DFT results

Compound, Symmetry, Theory, Remark, Energy gain of the FM state over the most stable alternative spin configuration [meV per magnetic atom]
MoNa3O4, "P-1, #2", r2SCAN+U, the magnetic order is undecided, 0.0
CuAs2O6, C2/m, r2SCAN+U, -, -8.6